Task: estimate the rev-vdW-DF2 result for Bi2GaZr5Hf [Amm2] (remark: doubtful: it includes the strain energy of another functional's geometry).
Answer: mixing energy relative to Hf6GaBi2 and Zr6GaBi2 in the P-62m structure -16.76 meV/atom